Calculated properties

crystal & system & theory & remark & result \\
\hline
C at the S site of monolayer SnS in its puckered, phosphorene-type phase (free-standing) & - & r²SCAN+rVV10 & a lower bound, as the guest's own compounds aren't counted; not checked against measurements & formation energy in the neutral charge state in the Sn-rich limit, with C referenced to graphite 3.90 eV; formation energy in the neutral charge state in the S-rich limit, with C referenced to graphite 4.67 eV \\
a-Al2O3 with a surface OH coverage of 7.2 per nm² & reaction O-H* + MoO2Cl2 → O-MoO2Cl* + HCl at a full inhibitor layer of pyrrole (bound by pyrrole + OH* → C4H4N* + H2O; 2.7 per nm²), 1.11 nm² slab cell, gas phase at 10 Pa & transition-state theory on rev-vdW-DF2//r²SCAN+rVV10 & not checked against measurements; one patch of a glass that a learned potential made; the slab has a lower form; with estimated vibrations & log10 of net reaction events per site per second at 250 °C, disregarding competing reactions -2.4; log10 of net reaction events per site per second at 400 °C, disregarding competing reactions -2.0; log10 of net reaction events per site per second at 550 °C, disregarding competing reactions -1.7 \\
an O vacancy with added 2 H near the interface of amorphous Al2O3 on amorphous SiO2 & 1.2 Å into the amorphous Al2O3 from interface 1 & r2SCAN & one site in one model; a metastable level in HSE06; the passivant doesn't stay bonded at the defect; includes a wider rearrangement of the stack; an unsure charge correction; the same calculation in HSE06 missed its lab check & +4/+3 CTL referenced to the VBM of amorphous Al2O3 2.42 eV; +3/+2 CTL referenced to the VBM of amorphous Al2O3 0.78 eV \\
c-CH(CH2CH3)CH2CH2CH2CH2/Ir(211) & - & detailed balance with unit sticking on r²SCAN+rVV10//rev-vdW-DF2 & the same calculation in rev-vdW-DF2 missed its lab check on binding energies & log10(k_des/s⁻¹) at 200 °C 3.4; log10(k_des/s⁻¹) at 300 °C 5.8; log10(k_des/s⁻¹) at 400 °C 7.4 \\